First-principles data

Formula, Symmetry, Functional, Result
PtAlSi, Cmce, r2SCAN, shear modulus 77 GPa; Young's modulus 200 GPa
Sr₂Ba₂SiTe₂, "I2₁2₁2₁, orthorhombic", r²SCAN+rVV10, magnetic moment per atom 0.00 Bohr magnetons per atom
CuSrN, "Pnma, orthorhombic", HSE06, calculated E_g (direct) 1.15 eV
As₁₈H₁₆S₂₂, "P1, triclinic", r²SCAN+rVV10, mass density 2.94 g/cc; energy relative to competing phases 28 meV/atom; cohesive energy E_c 2.99 eV atom⁻¹